DFT results

Within MACE-MPA-0 (machine-learned potential), Sr3HfRuO7 [I4mm, No. 107] (+1.6% (001) biaxial strain, out-of-plane dimension fixed) is found to have an energy relative to the unstrained structure of 6.707 meV/atom and an average in-plane normal stress (+ tensile, − compressive) of 4.513 GPa.
TiTaNbRu3 [Amm2] (-3.6% biaxial strain in the (010) plane, other dimensions held) was studied in PET-OMAD-S (machine-learned potential), where its energy relative to the unstrained structure equals 69.97 meV/atom and its average in-plane normal stress (+ tensile, − compressive) equals -22.82 GPa.
cubic BaZrO3 [Pm-3m, No. 221] (+2.4% strain along [001], no Poisson relaxation) was studied in MACE-MPA-0 (machine-learned potential), where its energy relative to the unstrained structure equals 7.247 meV/atom and its uniaxial stress (+ tensile, − compressive) equals 6.007 GPa.
InP (biaxially strained by +1.5% in the (001) plane) was studied in Vashishta (force field), where its energy relative to the unstrained structure equals 3.272 meV/atom and its average in-plane normal stress (+ tensile, − compressive) equals 1.364 GPa.
rock-salt SrSe [Fm-3m, No. 225] (uniaxial strain ∥ [001]: -1.2%) was studied in SevenNet-0 (machine-learned potential), where its energy relative to the unstrained structure equals 1.110 meV/atom and its uniaxial stress (+ tensile, − compressive) equals -0.967 GPa.
Na6S5O [P31m, No. 157] (biaxially strained by -1.5% in the (0001) plane) was studied in DFT-r2SCAN, where its energy relative to the unstrained structure equals 2.032 meV/atom and its average in-plane normal stress (+ tensile, − compressive) equals -1.067 GPa.
Within GFN1-xTB (tight binding), GeSn7 [P-43m, No. 215] (uniaxial strain ∥ [110]: +1.6%) is found to have an energy relative to the unstrained structure of 1.528 meV/atom and a uniaxial stress (+ tensile, − compressive) of 0.872 GPa.
CrFe2 [Fmmm] (+1% biaxial strain in the (001) plane, other dimensions held) was studied in SevenNet-l3i5 (machine-learned potential) (remark: doubtful: it relaxed to a cell whose proportions differ from the given one's by over 8%), where its energy relative to the unstrained structure equals 4.014 meV/atom and its average in-plane normal stress (+ tensile, − compressive) equals 5.877 GPa.
Zn5S3Se2 [R3m, No. 160] (uniaxial strain ∥ [1-100]: -2.4%) was studied in Stillinger-Weber (force field), where its energy relative to the unstrained structure equals 3.198 meV/atom and its uniaxial stress (+ tensile, − compressive) equals -2.050 GPa.
Within MACE-MPA-0 (machine-learned potential), MgZnTe2 [R3m, No. 160] (uniaxial strain ∥ [11-20]: -1.5%) is found to have an energy relative to the unstrained structure of 1.049 meV/atom and a uniaxial stress (+ tensile, − compressive) of -0.701 GPa.
Within PET-MAD-S 1.6 (machine-learned potential), Ba2SrTi3O9 [P4mm, No. 99] (+1.6% (001) biaxial strain, out-of-plane dimension fixed) is found to have an energy relative to the unstrained structure of 7.629 meV/atom and an average in-plane normal stress (+ tensile, − compressive) of 5.821 GPa.
ε-FeSi (biaxially strained by -1% in the (111) plane) was studied in MACE-MPA-0 (machine-learned potential), where its energy relative to the unstrained structure equals 2.746 meV/atom and its average in-plane normal stress (+ tensile, − compressive) equals -4.165 GPa.
GaAl7 [Cmmm, No. 65] (uniaxial strain ∥ [010]: -2%) was studied in MACE-MPA-0 (machine-learned potential), where its energy relative to the unstrained structure equals 1.474 meV/atom and its uniaxial stress (+ tensile, − compressive) equals -1.457 GPa.
Within PW91, Ag2S [Cmcm, No. 63] (biaxially strained by -2.4% in the (001) plane) (remark: doubtful: it relaxed to a cell whose proportions differ from the given one's by over 8%) is found to have an energy relative to the unstrained structure of 7.973 meV/atom and an average in-plane normal stress (+ tensile, − compressive) of -2.479 GPa.
Within PW91, Si2CN4 [Aea2, No. 41] (biaxially strained by +2.4% in the (001) plane) is found to have an energy relative to the unstrained structure of 16.71 meV/atom and an average in-plane normal stress (+ tensile, − compressive) of 8.395 GPa.
ZrTi3O8 [C222, No. 21] (biaxially strained by -2.4% in the (100) plane) was studied in rigid-ion Morse (force field), where its energy relative to the unstrained structure equals 12.52 meV/atom and its average in-plane normal stress (+ tensile, − compressive) equals -7.047 GPa.